Calculated properties

formula; symmetry; theory; cell parameter a [Å]; b-axis length [Å]; length of lattice vector c [Å]; theoretical density [g/cc]; mean nearest-neighbour distance [Å]
LaNiInGa; Cmmm; DFT-PBEsol; 4.316; 17.95; 4.349; 7.536; 2.637